Calculated properties

crystal; space group; case; functional; remark; result
LiIrSi2O6; C2/c; -; r2SCAN meta-GGA; -; "mass per unit volume 5.50 g/cm³; ΔE vs. competing phases 112 meV atom⁻¹; atomisation energy per atom 5.79 eV per atom"
Ni3PdSi4(011); P2_1/m; spin polarization neglected; r2SCAN meta-GGA; -; work function Φ 4.70 eV
CaCd2F6; P-3m1; -; r2SCAN meta-GGA; -; cell volume per atom 13.2 Å³ per atom
RbKHf6Ti9C12O6; P312; -; r2SCAN meta-GGA; with most of the surface rearranged; "mean specific surface energy of the Wulff polyhedron 0.76 J m-2; area fraction of the dominant facet family in the Wulff shape 66 %; particle flatness (Wulff model) 4.12; particle elongation (Gibbs–Wulff construction) 1"
Cs3SiF7; P4/mbm; -; r2SCAN+rVV10; -; net magnetization 0.00 μ_B/atom
K3CuTe2; R-3c; -; r2SCAN+rVV10; -; net magnetization 0.00 μ_B/atom
La4Ti3O12; R-3; -; HSE06 hybrid DFT; -; enthalpy of formation -3.48 eV per atom
La6CuW2O13Cl5; P-1; -; r2SCAN+rVV10; -; net magnetization 0.00 μ_B/atom
PbMg2ZrO6; R3; -; r2SCAN meta-GGA; -; computed band-gap energy 2.34 eV
Hf5Ti17Sb2O48; P1; -; HSE06 hybrid DFT; -; computed band-gap energy 2.04 eV
Hf2BBi2; R-3m; -; r2SCAN meta-GGA; -; cell volume per atom 24.0 Å³ per atom
Ni14Pd2B; I4/mmm; -; r2SCAN meta-GGA; the magnetic order is undecided; "largest local moment 0.84 Bohr magnetons; spontaneous magnetization 0.56 T; Fermi-level spin polarization magnitude 76 %; energy by which FM order is favored over the best competing order 56 meV per magnetic atom"